First-principles data

Q: What does r2SCAN+rVV10 give for the reaction Ru(EtCp)(NC4H4) → Ru(EtCp)* + NC4H4* (Ru(EtCp)(NC4H4) = (ethylcyclopentadienyl)(pyrrolyl)ruthenium) at a full inhibitor layer of bis(dimethylamino)dimethylsilane (bound by SiMe2(NMe2)2 → SiC6H17N2* + ½ H2; 1.9 per nm²), less one molecule per cell, on bare Ru(0001) (1.57 nm² cell) (remark: an unconfirmed saddle)?
A: The reacting Ru-N distance at the transition state is 2.15 Å, the reacting Ru-C distance at the transition state (shortest of 5) is 2.28 Å, the reacting Ru-C distance at the transition state (longest of 5) is 3.26 Å and the reacting Ru-Ru distance at the transition state is 3.36 Å.